Computed values

1. LiVO3 (lithium metavanadate) in #148: perturbation theory (r2SCAN) electronic permittivity, as AMSET was given it 5.0
2. YTlP2Se6 in #4: perturbation theory (r2SCAN) electronic permittivity, as AMSET was given it 7.5
3. chalcopyrite LiInSe2 in I-42d: perturbation theory (r2SCAN) electronic permittivity, as AMSET was given it 5.3
4. AlInCu2Se4 in #82: perturbation theory (r2SCAN) electronic permittivity, as AMSET was given it 8.5
5. LiCaN in Pnma: perturbation theory (r2SCAN) electronic permittivity, as AMSET was given it 5.3
6. ZnSiAsP in #24: perturbation theory (r2SCAN) electronic permittivity, as AMSET was given it 10.2
7. BiCaKCl6 in #4, temperature: 900, bands: hse06, carriers: electrons, doping: 19: perturbation theory (r2SCAN) electronic permittivity, as AMSET was given it 3.0
8. ZnBeSi2P4 in #82: perturbation theory (r2SCAN) electronic permittivity, as AMSET was given it 9.1
9. Mg4TeSe2S in #31, temperature: 600, bands: hse06, carriers: holes, doping: 19: perturbation theory (r2SCAN) electronic permittivity, as AMSET was given it 4.4
10. LaCoN3 in C2/m: perturbation theory (r2SCAN) electronic permittivity, as AMSET was given it 11.1
11. Sr2Sn in Pnma: perturbation theory (r2SCAN) electronic permittivity, as AMSET was given it 13.4
12. CsIn5S8 in C2/m: perturbation theory (r2SCAN) electronic permittivity, as AMSET was given it 6.4
13. SiSe (silicon monoselenide) in #36: perturbation theory (r2SCAN) electronic permittivity, as AMSET was given it 7.3
14. TaCuRb2Te4 in #70: perturbation theory (r2SCAN) electronic permittivity, as AMSET was given it 5.9
15. Al2Si2O7 in #15: perturbation theory (r2SCAN) electronic permittivity, as AMSET was given it 2.7
16. ZnCu2SiSe2S2 in #5: perturbation theory (r2SCAN) electronic permittivity, as AMSET was given it 7.5